Calculations on ordered In0.5Al0.5N in #8 with r²SCAN yield an enthalpy of formation of -0.78 eV atom⁻¹.
With PET-OMat-S (machine-learned potential), we obtain for ordered W0.5Mo0.5 in #38 (+1.5% uniaxial strain along [010]) an average volume per atom of 16.1 Å³/atom.
Calculations on CdPbSe2 in #166 with GGA-PBEsol yield a theoretical density of 7.849 g/cm^3, an average distance from each atom to its closest neighbor of 2.888 angstrom, a unit-cell parameter a of 4.156 angstrom, a c of 20.27 angstrom and an average Cd-site bond length (6 nearest neighbors) of 2.838 angstrom.
With r²SCAN, we obtain for In3ScN4 in P3m1 an average volume per atom of 15.3 Å³/atom.
With GGA-PBEsol, we obtain for InScO3 in #156 an average volume per atom of 11.6 Å³/atom.
Calculations on HfGeO4 in #65 with LDA (remark: without LO-TO splitting) yield a highest optical phonon frequency at Γ of 821 1/cm.
With LDA, we obtain for ordered SnSSe0.5Te0.5 in #156 (+0.75% biaxial strain in the (0001) plane) an average volume per atom of 24.6 Å³/atom.
Measurements on unstrained SnO2 (rutile, P42/mnm) find an electronic permittivity of 3.9. Measurements on unstrained SnO2 (tetragonal, P42/mnm) find a refractive index of 1.996 (at 589 nm). Calculations on alpha-PbO2-type SnO2 (+1% biaxial strain in the (010) plane) with GGA-PBEsol (remark: doubtful) yield an orientationally averaged electronic relative permittivity εr,∞ of 4.915 and a mean long-wavelength refractive index of 2.217.
Calculations on Si2GeO6 in #21 (+2% biaxial strain in the (100) plane) with GGA-PBEsol yield a longest Ge bond length in the first coordination shell of 1.742 angstrom and a relative change in the (100) interplanar spacing of -1.953 %.
With revPBE, we obtain for LaMn2Ge2 in #139 (spins ferromagnetic) a calculated band gap of 0.00 eV.
Calculations on SnPb2Se2Te in P3m1 with LDA yield an average volume per atom of 28.2 Å³/atom.
Experiment gives TaSi2 (P6422) a = 4.781 Å (hexagonal) and a density of 9.14 g/cm³ (given as specific gravity). With GGA-PBE, we obtain for C40 TaSi2 in #181 a unit-cell parameter a of 4.807 angstrom, a c of 6.594 angstrom, a theoretical density of 8.952 g/cm^3 and an average distance from each atom to its closest neighbor of 2.583 angstrom.
With r²SCAN, we obtain for Lu2Pd2Cd in #127 (remark: doubtful) an electronic DOS in a window of about ±0.2 eV centered on the Fermi energy of 0.719 states/eV per atom.
With CHGNet 0.3.0 (machine-learned potential), we obtain for CoAuIn4 in #166 (+1.2% biaxial strain in the (10-10) plane) (remark: doubtful: it relaxed to a cell whose proportions differ from the given one's by over 8%) an average volume per atom of 22.2 Å³/atom.
With r²SCAN+rVV10, we obtain for SnSeTe in #160 an electronic DOS in a window of about ±0.2 eV centered on the Fermi energy of 0.501 states/eV per atom and an average Fermi velocity of 6.826 10⁵ m/s.
With PBE+D3(BJ), we obtain for RuBiO3 in #148 a total magnetic moment per atom of 0.20 Bohr magnetons per atom.